Computed values

r2SCAN+rVV10 predicts that ClF$_5$NRe in P2$_1$/m has a 5d-projected electron count per Re site in the occupied bands of 3.8, a centre of gravity of the occupied Re 5d states with respect to the top of the valence band of -5.12 eV, a 2p-projected electron count per N site in the occupied bands of 3.3, a centre of gravity of the occupied N 2p states with respect to the top of the valence band of -4.00 eV, a 3p-projected electron count per Cl site in the occupied bands of 4.4 and a centre of gravity of the occupied Cl 3p states with respect to the top of the valence band of -2.81 eV.

r2SCAN+rVV10 gives Br$_{12}$Ca$_7$Po in R$\bar{3}$ an atomic volume of 34 Å3/atom.

r²SCAN predicts that Al$_{16}$Ir$_7$Nb$_6$ in Fm$\bar{3}$m has a formation energy from the elements of -0.8 eV per atom.

r2SCAN+rVV10 predicts that Ba$_6$GaI$_5$ in C2/m has a Ba 5d partial density of states at the Fermi level per eV per Ba atom of 0.68, a Ga 4s partial density of states at the Fermi level per eV per Ga atom of 0.001, a Ga 4p partial density of states at the Fermi level per eV per Ga atom of 0.32 and an I 5p partial density of states at the Fermi level per eV per I atom of 0.035.